Calculated properties

compound	space group	system	functional	remark	result
Cr3Cu	P63/mmc	-	PET-OMat-S (machine-learned potential)	without LO-TO splitting	highest zone-center phonon 298 cm-1
MoPd5	Cmmm	-	MACE-MPA-0 (machine-learned potential)	-	lowest optical phonon at the zone centre (negative if imaginary) 102.5 cm⁻¹
RuNi6Cu	P4/mmm	-	HSE12	doubtful: it relaxed to a cell whose proportions differ from the given one's by over 8%	calculated band gap 0.00 eV
MnPtGa2	P4/mmm	-	DFT-PBEsol	not the ground state	volume 13.7 Å³/atom
ScHfNO2	I212121	under biaxial strain of +2% in the (001) plane, other dimensions fixed	DFT-HSE06	-	calculated band gap 3.49 eV
MoPt2	Immm	(010)-plane biaxial strain: -2%	DFT (LDA)	-	calculated band gap 0.00 eV
CeLu2In3	P4/mmm	-	PET-OMat-S (machine-learned potential)	without LO-TO splitting	highest zone-center phonon 129 cm-1
C5H10N2NiO8	P-1	at 4 gigapascals	r2SCAN+rVV10	-	longest distance from Ni to its first shell of neighbours 2.087 Å; change in volume -11.72 %
ordered Mg0.25Hg0.75S	C2/m	-	SG4	-	formation energy -0.35 eV/atom
Fe5Co6Ga	Immm	-	DFT-r2SCAN	-	volume 11.5 Å³/atom
C7Cl5N	Pc	-	rSCAN	doubtful: it includes the strain energy of another functional's geometry	formation energy 0.08 eV/atom
rocksalt lanthanum monosulfide	Fm-3m	with the lattice vectors of ThS	r2SCAN+rVV10	doubtful	mean Fermi velocity 7.922 10⁵ m/s
Sn13C	Imm2	-	DFT-r2SCAN	-	calculated band gap 0.00 eV
CdGaAsSe	R3m	-	vdW-DF2	-	lowest optical phonon at the zone centre (negative if imaginary) 42.49 cm⁻¹
C7H7BrN2S	P-1	at 2 gigapascals	DD-RSH-CAM	-	calculated smallest direct gap 5.615 eV
Ni5Cu3	Cmmm	-	EAM (force field)	-	volume 11.2 Å³/atom